Computed values

## YGaF$_{6}$ (Fm$\bar{3}$m)
LDA results
lowest zone-centre optic mode frequency (negative when imaginary): -27.97 1/cm
mean high-frequency relative permittivity: 2.076
zero-frequency electronic refractive index (directional average): 1.441
optical anisotropy Δn (n$_{e}$ − n$_{o}$): 0.000

## Rb$_{2}$CdZnP$_{2}$ (P$\bar{6}$m2)
BEEF-vdW results
lowest zone-centre optic mode frequency (negative when imaginary): 38.94 1/cm

## H4NF (P-43m), +4.5% shear strain between [110] and [001]
GGA-PBEsol results
lowest zone-centre optic mode frequency (negative when imaginary): 218.4 1/cm

## Nb$_{3}$V (Cmcm)
GGA-PBEsol results
lowest zone-centre optic mode frequency (negative when imaginary): 102.7 1/cm
electron-phonon coupling parameter: 1.488
electron MFP at room temperature: 1.834 nm

## Cu2GaBS4 (I-4), +1.5% uniaxial strain along [100]
r²SCAN results
lowest zone-centre optic mode frequency (negative when imaginary): 86.29 1/cm

## TaPd2Al (P4/mmm), +2% biaxial strain in the (001) plane, other dimensions held
HISS+SOC results
lowest zone-centre optic mode frequency (negative when imaginary): 110.0 1/cm

## Pt$_{2}$S$_{2}$SeTe (Pm), strained +2.25% in shear between [010] and [100]
rVV10 results
lowest zone-centre optic mode frequency (negative when imaginary): 91.97 1/cm

## HfZrCo$_{2}$Zn (Imm2), uniaxial strain ∥ [010]: +1.5%
r²SCAN results
lowest zone-centre optic mode frequency (negative when imaginary): 126.3 1/cm

## Be$_{2}$CuAlTe$_{4}$ (I$\bar{4}$2m), at 4.5 gigapascals
PET-OMat-S (machine-learned potential) results
lowest zone-centre optic mode frequency (negative when imaginary): 66.12 1/cm

## LaBiAl$_{2}$O$_{6}$ (R3)
SG4 results
lowest zone-centre optic mode frequency (negative when imaginary): 85.79 1/cm

## V$_{5}$Ni (Cmmm)
r²SCAN results
lowest zone-centre optic mode frequency (negative when imaginary): 143.3 1/cm

## SiGe3O8 (P-4), +2.4% biaxial strain in the (001) plane
LDA results
lowest zone-centre optic mode frequency (negative when imaginary): 37.82 1/cm

## Pb$_{2}$SeTe (P4/nmm), +1.6% biaxial strain parallel to (001)
HISS results
lowest zone-centre optic mode frequency (negative when imaginary): -59.78 1/cm

## Ti3Te4 (R-3m)
rVV10 results
lowest zone-centre optic mode frequency (negative when imaginary): 35.51 1/cm

## 2H-molybdenum ditelluride, uniaxial strain ∥ [11$\bar{2}$0]: +0.5%
rev-vdW-DF2 results
lowest zone-centre optic mode frequency (negative when imaginary): 24.56 1/cm

## Ga4AlP4Sb (Imm2), -2% biaxial strain in the (001) plane
HSE results
lowest zone-centre optic mode frequency (negative when imaginary): 65.77 1/cm